DFT results

gas-phase reaction B(OtBu)3 → B(OH)(OtBu)2 + Me2C=CH2
functional: transition-state theory on ωB97M(2)//PBE0-D3(BJ)
remark: not checked against measurements
log10 of the high-pressure-limit unimolecular rate constant k∞ in s⁻¹ at 200 °C: -12.4
log10 of the high-pressure-limit unimolecular rate constant k∞ in s⁻¹ at 300 °C: -7.6
log10 of the high-pressure-limit unimolecular rate constant k∞ in s⁻¹ at 400 °C: -4.3

tetragonal (P42/nmc) phase of ZrO2 doped with Gd on 12.5% of cation sites, with 3.12% of the O sites vacant for charge compensation, polar-phase (111) in-plane lattice, ε_∥ = -2%, this phase in its lowest-energy epitaxial orientation, single quasirandom Zr28Gd4O62 supercell
functional: r2SCAN+rVV10
remark: not checked against measurements; the tetragonal cell is distorted, and is tetragonal only on average
direction-averaged optical permittivity: 4.97

amorphous In-Ga-Zn oxide (In:Ga:Zn = 10:1:1), O atom (of those within 4 Å) whose 1s level changes most at an O vacancy holding one H (charge -1; with two electrons trapped on metals)
functional: HSE06 ΔSCF on r2SCAN geometries
remark: not checked against measurements; a learned potential made the glass; most sites may ionize in a larger cell; some sites include a lasting rearrangement of the glass; most sites are probably less stable than at charge +1
1σ spread of the O 1s core-level binding-energy shift over 9 sites: 0.36 eV

densified glassy SiO2, one He atom, in the ring of 6 Si and 6 O forming one cell's limiting constriction, whose centre lies 1.85 Å from the nearest atom of the undistorted network, shortest contact 2.13 Å for He···O
functional: PBE0-D3(BJ) on r2SCAN+rVV10 geometries
remark: not checked against measurements; the glass is a bond-switching model
percolation barrier for permeation through the glass, measured from the free gas: 0.67 eV
diffusion energy barrier ΔE_diff (top of the easiest pathway through the glass, with the lowest-energy site as zero): 0.65 eV

bare Ru(0001), tetrakis(ethylmethylamido)hafnium adsorbed on a full inhibitor layer of acetic acid (bound by AcOH → C2H3O2* + ½ H2; 7.6 per nm²), 1.57 nm² cell, gas at 10 Pa
functional: transition-state theory on optB88-vdW//r2SCAN+rVV10
remark: not checked against measurements; the inhibitors move aside, over an unknown barrier; with estimated vibrations
log10(θ) at adsorption-desorption equilibrium for the intact molecule, 250 °C, reactions ignored: -8.6

wurtzite Al0.75Sc0.25N with B on 8.33% of the cation sites, (0001) film at +3% biaxial strain, one quasi-random Al32Sc12B4N48 cell, single domain
functional: r2SCAN+rVV10
remark: this method missed its lab check
d33,f along the film normal: 17.90 pm/V

amorphous InGaZnO4 generated with a cooling rate of 3 K/ps, O atom (bonded to 2 In, 1 Ga and 1 Zn; to 1 In, 1 Ga and 1 Zn without the defect; 3.52 Å from the defect) at an O vacancy holding two H (charge +2; as one H on metal and a hydroxyl; the missing O was bonded to 1 In, 1 Ga and 1 Zn; nearest metals In at 2.0 Å, Ga at 2.0 Å, Zn at 2.5 Å, Zn at 2.9 Å and Ga at 2.9 Å)
functional: r2SCAN
remark: such values missed their lab check; a learned potential made the glass
¹⁷O NMR quadrupolar coupling parameter C_Q: 1.79 MHz
electric field gradient asymmetry parameter: 0.29

gaseous MoCl(NCMe), name: (acetonitrile)chloromolybdenum
functional: ωB97M-V//ωB97X-D3(BJ)
remark: a ground state's spin is unsure
cation relaxation energy (E_relaxed − E_neutral geometry): -0.31 eV

NH2/H-terminated AlN(10-10) (one NH2 per surface Al, one H per surface N), etch step *Al + *NH2 + HCl(g) → *Al-Cl + NH3(g) (HCl turning NH2 into NH3), in-plane cell area of 0.93 nm²
functional: RPBE//r2SCAN+rVV10
remark: not checked against measurements
E_rxn (non-interacting products minus non-interacting reactants): -0.86 eV
rxn energy (sep. reactants → sep. products, best site found): -0.97 eV

rutile TiO2 with 1 Mg_Ti and 1 V_O per 16-f.u. cell, lowest-energy arrangement identified, zero stress, space group Cm (No. 8)
functional: DD-PBE0 on r2SCAN+rVV10 geometries
remark: not checked against measurements
computed band gap E_g: 3.3 eV

gas-phase dissociative electron attachment e⁻ + IrMe(CO)2 → IrMe(CO)⁻ + CO
functional: ωB97M-V//ωB97X-D3(BJ)
remark: not checked against measurements
reaction threshold energy from thermochemistry at 0 K: -0.27 eV

the reaction Mo(CH3C(CH2)(CH3)N)((CH3)3CN)(N(CH3)2)2* → Mo((CH3)3CN)(N(CH3)2)2* + CH3C(CH2)(CH3)N* on Si-terminated tetragonal MoSi2(112)
functional: rev-vdW-DF2
remark: the barrier may be far too high, as the path may not begin at the reactant's lowest pose
Mo–N distance in the transition state, breaking bond: 3.19 Å
ν‡ (magnitude of the imaginary frequency, fixed slab): 74 cm⁻¹
Q_ads^TS (Bader, net): -2.65 e
ZPE correction to E_a,fwd: 0.00 eV

electron-impact ion-pair formation from gas-phase RuHF2 giving RuF2⁺ and H⁻
functional: CCSD(T)//ωB97X-D3(BJ)
remark: not checked against measurements
reaction threshold energy from thermochemistry at 0 K: 12.08 eV

gas-phase dissociation Ti(NH2)(NMe2) → Ti(NMe2) + NH2
functional: PBE0-D3(BJ)//ωB97X-D3(BJ)
remark: not checked against measurements; a structure keeps a stray imaginary mode; a ground state's spin is unsure
0 K bond dissociation energy: 3.97 eV

hexagonal niobium nitride [No. 187], one H atom captured by the N monovacancy, H neighboring 6 Nb and 2 N, vacancy creation included, reference states: H2(g) for added H, elemental nitrogen for removed N
functional: r2SCAN+rVV10 on rescaled r2SCAN geometries
remark: not checked against measurements
solution energy without ZPE correction: 4.95 eV
solution energy including r2SCAN zero-point energy: 4.95 eV

the aqueous oxidation of the Ge-Si bond of Ge(GeH3)(SiH3)(OH)-SiH3 (a cluster model of SiGe) by peracetic acid, 3 further explicit waters, etchant at 1 mol/L, multistep oxidation
functional: r2SCAN-D4/SMD//B3LYP-D4
remark: this method missed its lab check; ωB97M-V's barriers for Ge and SiGe are far above those from measured etch rates
Gibbs free energy of activation ΔG‡ at 25 °C for the greatest climb from the reactants or any previously reached minimum: 70.7 kJ mol⁻¹
decadic logarithm of the Eyring–Polanyi rate per bond in s⁻¹ at 25 °C with etchant at 1 mol dm⁻³: 0.4